HISS run on interstitial O near the interface of amorphous HfO2 on monolayer MoS2, 0.4 Å into the monolayer MoS2 from interface 1, bonded to 3 Hf at charge +1, bonded to 3 Hf at charge -2 (remark: one site in one model; one charge is only metastable; the glass itself may hold the carrier; includes a wider rearrangement of the stack; the defect moves or rebonds away from this site; not converged with the cell's size; its depth differs with its charge; the same calculation in HSE06 missed its lab check) finished: trap energy above the valence band of 1L MoS₂, +1/0 transition = -0.53 eV
TASK run on interstitial H defect in the near-interface region of an amorphous Al₂O₃/monolayer MoS₂ stack, 0.4 Å inside 1L MoS₂ from interface #1, 1 O neighbours at charge +1, 1 S neighbours at charge -1 (remark: one site in one model; one charge is only metastable; includes a wider rearrangement of the stack; its depth differs with its charge; the same calculation in HSE06 missed its lab check) finished: trap energy above the valence band of 1L MoS₂, +1/0 transition = 3.99 eV